Simulation summary

Q: What does harmonic transition-state theory on r2SCAN+rVV10//rev-vdW-DF2 give for the elementary step CH₃OH* → CH₃O* + H* on Si-terminated MoSi₂(10-11) (hexagonal phase) (remark: the same calculation in rev-vdW-DF2 missed its lab check on barriers)?
A: The log10 of the forward rate constant in s⁻¹ at 200 °C is 10.6, the log10 of the forward rate constant in s⁻¹ at 300 °C is 11.0, the log10 of the forward rate constant in s⁻¹ at 400 °C is 11.2, the log10 of the reverse rate coefficient in s⁻¹ per surface site at 300 °C, for unit coverages of the reacting species is -1.4 and the log10 of the probability of reaction per surface impingement from the gas at 300 °C is -0.1.

Q: What does transition-state theory on r2SCAN+rVV10 give for the reaction Ru(EtCp)* + H2 → RuH(EtCp)* + H* (with that H on an atom that held the fragment) on methylated amorphous SiO2 (a model of SiOCH), with 2.8 Si-CH3 and 1.4 OH per nm², carrying the product of O-H* + Ru(EtCp)(dmpd) → O-Ru(EtCp)* + Hdmpd (1.45 nm² cell, gas at 10 Pa) (remark: not checked against measurements; one patch of a glass that a learned potential made; the precursor's own reaction is doubtful; the product can fall back, so it assumes a further step that takes 1 s; the slab may have a lower form)?
A: The log10(r_net / s⁻¹) per site at 150 °C, competing reactions neglected is -16.0, the log10(r_net / s⁻¹) per site at 250 °C, competing reactions neglected is -14.9, the log10(r_net / s⁻¹) per site at 350 °C, competing reactions neglected is -14.2 and the log10(r_net / s⁻¹) per site at 450 °C, competing reactions neglected is -13.6.

Q: What does HSE give for a Si vacancy near the interface of SiO2 on Si(001) under 1.5% biaxial tension (site with 4 bonded Si neighbours, 2.1 Å into Si from interface 1) (remark: one site in one model; a metastable level; the defect moves or rebonds away from this site; includes a wider rearrangement of the stack; this method missed its lab check; includes rebonding)?
A: The total mass-weighted displacement, +2/+1 is 5.4 amu^½ Å.

Task: estimate the rev-vdW-DF2 result for Co(cyclo[CCHCHCHCH])* → Co* + cyclo[CCHCHCHCH]* on Al/Co-terminated CoAl(110) (remark: this method puts whole depositions too far uphill; the program warned about an electronic state).
Answer: ΔrE for separately adsorbed species 0.59 eV

Task: estimate the r2SCAN+rVV10 result for the band of the rock of BH2 bonded to Ge and Si (mixed with the twist of BH2 bonded to Ge and Si; one mode per cell) at the reacting site after the step B2H6(g) → BH3* + BH3(g) (at the two atoms of one dimer (bare Si and bare Ge)) on otherwise H-covered Si(001)-2×1 (2.4 nm² cell) (remark: the product may have lower forms).
Answer: assigned motion's contribution to the vibrational band 70 %

Task: estimate the r2SCAN on r2SCAN+rVV10 geometries result for a free-standing (-101) film of 8 cation layers cut from monoclinic (P21/c) ZrO2 (with 3 × (O added as a peroxide) on each face per 35 Å² cell) (remark: not checked against measurements).
Answer: surface energy γ (mean of both faces, relative to the crystal and free O2 at 0 K) 2.07 J/m^2, energy measured from the monoclinic (P21/c) bulk and a reservoir of free O₂ at 0 K 570.7 meV per cation, E_ads per O bound as peroxide (vs. bare film + O₂, negative if favorable) 0.443 eV and magnitude of the vacuum-level step across the film 0.00 eV

Task: estimate the harmonic transition-state theory on r2SCAN+rVV10//rev-vdW-DF2 result for cyclo[CH₂CHCHCHCHCHCHCH]* + * → cyclo[CCHCH₂CHCHCHCHCH]* + H* over Cu(111) (remark: the same calculation in rev-vdW-DF2 missed its lab check on barriers).
Answer: log10 of the forward rate constant in s⁻¹ at 200 °C -0.6, log10 of the forward rate constant in s⁻¹ at 300 °C 1.9, log10 of the forward rate constant in s⁻¹ at 400 °C 3.6 and log10 of the reverse rate coefficient in s⁻¹ per surface site at 300 °C, for unit coverages of the reacting species 7.0

Q: What does HSE06 on r2SCAN geometries give for an In atom (bonded to 6 O; 3.79 Å from the defect) at an O vacancy holding two H (charge 0; as two H on metals; the missing O was bonded to 3 In; nearest metals In at 2.0 Å, In at 2.1 Å, In at 2.3 Å, In at 2.8 Å and In at 3.3 Å) in amorphous In-Zn oxide (In:Zn = 5:1) (remark: such values missed their lab check, which had only other elements; a learned potential made the glass)?
A: The quadrupole coupling constant C_Q of ¹¹⁵In is 221 MHz.

Q: What does GGA-PBEsol give for D019 Al₃Y (remark: not checked against measurements)?
A: The a-axis Drude plasma energy squared is 13.3 eV² and the ħ²ω_p² (Drude, E ∥ c) is 29.7 eV².

Q: What does r2SCAN+rVV10 give for one Xe atom in amorphous phosphosilicate with a 1:8 phosphorus-to-silicon atom ratio (represented by Si₃₂P₄O₇₄) (bottleneck geometry for a single cell: centre to nearest atom of the empty glass 2.21 Å, ring composition 9 Si, 1 P and 10 O, shortest guest–glass separation Xe···O 2.89 Å) (remark: not checked against measurements; the glass is a bond-switching model)?
A: The permeation activation energy EP (maximum along the most favorable pathway through the glass, measured from the free gas) is 2.31 eV, the migration barrier from the lowest-energy site to the highest saddle point on the most favorable path through the glass is 2.03 eV and the change in the permeation barrier due to zero-point motion is 0.02 eV.

Task: estimate the HSE06 on r2SCAN geometries result for a Ga atom (neighbours O at 1.84, 1.86, 1.94 and 2.13 Å; nearest metal Zn at 2.52 Å; 2.67 Å from the defect) at an O vacancy holding one H (charge 0; as H on metal; the missing O was bonded to 3 Ga; nearest metals Ga at 1.5 Å, Ga at 2.0 Å, Ga at 2.7 Å, Zn at 2.8 Å and Zn at 3.4 Å) in amorphous gallium-zinc oxide (2:1 Ga:Zn) (remark: a learned potential made the glass; this form is never the stable one in HSE06).
Answer: site-projected s spin magnetisation (PAW sphere) 0.060 electrons, p contribution to the atom's net spin in its projector augmented-wave (PAW) sphere 0.063 electrons and d contribution to the atomic spin moment inside the PAW sphere 0.018 electrons

Task: estimate the transition-state theory on r2SCAN+rVV10 result for the reaction Hf-O + H2 → Hf-H + H-O of one molecule with one Hf-O bond in amorphous HfSiO4 (at one 2.1 Å bond picked for a low transition state, with the attacked Hf bonded to 5 O, and the leaving O to 3 Hf at angles of 97° and 108° to the bond) (remark: not checked against measurements; a learned potential made the glass; may be several orders of magnitude too high; the search is unsure in glasses with a metal; rough, as the saddle's unstable mode wasn't resolved; the attacked bond doesn't fully break; no tunnelling or back reaction).
Answer: log10 of the rate constant in s⁻¹ from the pre-reaction complex at 25 °C -4.9 and common logarithm of the rate per bond in s⁻¹ at sorption equilibrium with 1 bar of gas at 25 °C -10.8